the reaction Zn(C2H5)2F* + MoF5* → Mo(C2H5)F5* + Zn(C2H5)F* on Mo(110)
functional: RPBE//rev-vdW-DF2
remark: a bond is so stretched that an adsorbate may be little more than its pieces; the barrier may be far too high, as the path may not begin at the reactant's lowest pose; only an estimate, as no saddle converged; a reactant or product has no intact minimum
E$_{TS}$ − E$_{IS}$, with the reactants adsorbed separately as the initial state: 1.16 eV

TiCl$_{4}$/wz-ZnO(10-10) (clean), coverage 0.75 per nm², reacted: split into TiCl3 (on O and Zn) and Cl (on Zn), 1 Ti-Cl bond opened
functional: HSE06-D3//r2SCAN+rVV10
remark: not checked against measurements; other products may be lower
reactive adsorption energy from the gas (negative if exothermic): -3.68 eV